Calculated properties

non-crystalline HfO2 with 6.7 surface OH groups per square nanometer, tetrakis(dimethylamido)hafnium adsorbed on a full inhibitor layer of isopropanol (bound by iPrOH + OH* → C3H7O* + H2O; 5.0 per nm²), less one molecule per cell,, simulation cell cross-section 1.19 nm²
functional: ωB97M-V//r2SCAN+rVV10
remark: not checked against measurements; one patch of a glass that a learned potential made
adsorption energy of the intact molecule, negative when bound: -0.81 eV